{"formula": "alpha-quartz SiO2", "sg": "P3221", "case": "Hf on Si's site next to Zr on Si's site, charge +1, spin 1/2, about C1 symmetry, nucleus: Si with 4 O at 1.59 to 1.63 Å, 3.53 Å from the atom with the most spin", "xc": "DD-PBE0 on HSE06 geometries", "integrated spin magnetization in the atom's Voronoi volume [electrons]": 0.000}
{"formula": "anatase TiO₂", "sg": "I4₁/amd, #141", "case": "Zn(Ti), μ_tot(q = -1) = 1 μB, μ_tot(q = -2) = 0 μB", "xc": "r2SCAN", "remark": "one charge is never the lowest (negative U); such barriers missed their lab check, and real ones can be far lower", "height of the crossing point above the initial-state minimum in the configuration coordinate diagram, electron capture at q = -1 [eV]": 0.19}
{"formula": "InGaZnO4", "sg": "P2/m", "case": "interstitial N, Ga and Zn ordered in rows, charge 0, spin 1/2, about Cs symmetry, nucleus: Ga with 1 N at 1.91 Å and 4 O at 1.93 to 1.94 Å, 1.91 Å from the atom with the most spin", "xc": "r2SCAN on HSE06 geometries", "⁶⁹Ga quadrupolar coupling constant C_Q [MHz]": -34.2, "integrated spin magnetization in the atom's Voronoi volume [electrons]": -0.001}
{"formula": "polar Pca2₁ phase of ZrO₂ with 3.12 cat.% Si and 3.12 cat.% Sn", "case": "zero stress, single Zr₃₀SiSnO₆₄ SQS, homogeneous polarization switching via the tetragonal phase", "xc": "HSE06 on r2SCAN+rVV10 geometries", "remark": "not checked against measurements; the path passes a structure below both polar states", "polarization reversal barrier [meV per formula unit]": 8.2}
{"formula": "sphalerite-structure AlN:(Ga,Gd) with 16.7 at.% Ga and 16.7 at.% Gd relative to all cations", "case": "cell and ions relaxed to zero stress, single Al₃₂Ga₈Gd₈N₄₈ SQS cell", "xc": "r2SCAN+rVV10", "effective CN of Al": 4.0, "average length of bonds to Al [Å]": 1.907, "effective CN of Gd": 4.0, "average length of bonds to Gd [Å]": 2.238, "effective CN of Ga": 4.0, "average length of bonds to Ga [Å]": 1.968}
{"formula": "single Co adatom at an A step (with a square microfacet) of Pt(111)", "xc": "r2SCAN+rVV10", "remark": "the slab's magnetism may be an artefact", "step attachment energy at the ascending step edge, relative to the terrace (negative if bound to the step) [eV]": -1.041}
{"formula": "the aqueous cleavage of the Si-N bond of Si(OH)2F-NHSiH3 (a cluster model of silicon nitride) by HO2⁻ (keeping its O-O bond)", "case": "3 further explicit waters, etchant at 1 mol/L, associative path", "xc": "ωB97M-V/SMD//B3LYP-D4", "remark": "this method missed its lab check; in ωB97M-V/SMD it lies below a neighboring minimum, so is no barrier from that side", "free energy of the hydrogen-transfer transition state TS2 with respect to the isolated reactants at 25 °C [kJ/mol]": 8.2}
{"formula": "SiO₂ on 4H-SiC(0001) and (000-1)", "case": "C atom (bonded to 3 Si at 1.78 Å; 2.0 Å from the defect's centre; 3.2 Å into the 4H-SiC from the interface at the C face (000-1) of 4H-SiC) at a Si vacancy (charge -3; spin moment 1 μB; 3.8 Å into the 4H-SiC from the interface at the C face (000-1) of 4H-SiC) in a stack", "xc": "HSE06 ΔSCF", "remark": "atoms' shifts narrowly missed their lab check; one small model of the interface; the mean of any spin-split line", "C 1s core-level shift relative to the mean binding energy inside defect-free 4H-SiC [eV]": -3.11}
{"formula": "antipolar orthorhombic (Pbca) Hf0.5Zr0.5O2 with Ge on 6.25% of the cation sites and Ti on 6.25% of the cation sites", "case": "stress-free, one quasi-random Hf14Zr14Ge2Ti2O64 cell", "xc": "r2SCAN+rVV10", "cell volume divided by the number of cation sites [Å³]": 32.58}
{"formula": "gaseous Nb(tBu)F4", "case": "name: (tert-butyl)tetrafluoroniobium", "xc": "r2SCAN-D4//ωB97X-D3(BJ)", "remark": "not checked against measurements; the ion is at best metastable", "first adiabatic ionization energy [eV]": 8.40}
{"formula": "4H-SiC", "case": "B(Si)-Mg(Si), Si(k) and Si(k) sites, total magnetization 1 μ_B (q = -2) and 0 μ_B (q = -3), metastable structure at q = -3", "xc": "HSE06 + one-dimensional multiphonon theory", "remark": "the pair isn't bound at some charges; such values missed their lab check badly, and real capture can be far faster", "direct multiphonon electron capture cross-section at 300 K, charge state -2 [cm²]": 1.3e-20, "direct multiphonon electron capture cross-section at 150 K, charge state -2 [cm²]": 9.3e-22, "direct multiphonon electron capture cross-section at 450 K, charge state -2 [cm²]": 5.3e-20, "electron trapping coefficient at 300 K via direct multiphonon emission, trap charge state -2 prior to capture [cm³/s]": 2.5e-13, "E_a of the electron capture cross section around 300 K, defect initially in charge state -2 [eV]": 0.09}
{"formula": "HfZrO₄", "sg": "Cmmm, #65", "case": "Ba(Hf), atoms exchanged with reservoirs of the pure elements", "xc": "r2SCAN with HSE06 band edges", "remark": "not converged with the cell's size; not checked against measurements", "defect formation energy at mid-gap [eV]": 5.98, "favoured charge state with the Fermi energy at the middle of the band gap [e]": -2}
{"formula": "aqueous conversion of [Pt(C2H7NO)2]²⁺ (square planar, singlet, ligand bound by 2 alcohol OH and 2 amine N, protonated at coordinated alcohol O ×2) to [Pt(C2H7NO)2(H2O)]²⁺ (square planar, singlet, ligand bound by 1 alcohol OH and 2 amine N, protonated at alcohol O and coordinated alcohol O)", "case": "balanced by liquid water; ligand, in any protonation state: ethanolamine", "xc": "r2SCAN-D4/SMD//B3LYP-D4 with no outer waters", "remark": "not checked against measurements", "change in standard Gibbs free energy at 25 °C [kJ/mol]": 3.8}
{"formula": "bare InP(110)", "case": "Si atom (in Cl3Si; bonded to 3 Cl, and to P of the surface) of reacted SiCl4 (split into Cl3Si (on P) and Cl (on In)), coverage 0.68 per nm²", "xc": "HSE06 ΔSCF on r2SCAN+rVV10 geometries", "remark": "not checked against measurements; other products may be lower", "Si 2p3/2 XPS peak shift in binding energy, referenced to Si with 4 bonded Cl neighbours in SiCl₄ vapour [eV]": -2.29}
{"formula": "bare Co(0001)", "case": "ordered monolayer of the carboxylic acid C13H23F3O2 (R-COOH → RCOO* + ½ H2, R = 12,12,12-trifluorododecyl), 3.17 molecules per nm², 1 per cell", "xc": "rev-vdW-DF2", "remark": "not checked against measurements; uncertain by about 0.2 μB", "spin moment of the ferromagnetic slab after coating minus that before [μB per molecule]": -0.1}
{"formula": "Sr-doped m-Hf₀.₅Zr₀.₅O₂ (space group P21/c), 3.12 cat.% Sr, with 1.56% compensating and 3.12% uncompensated vacancies on the O sites", "case": "cell and ions relaxed to zero stress, single Zr₁₆Hf₁₅SrO₆₁ SQS cell", "xc": "HSE06", "remark": "not checked against measurements", "calculated energy gap (counting any defect levels) [eV]": 1.7}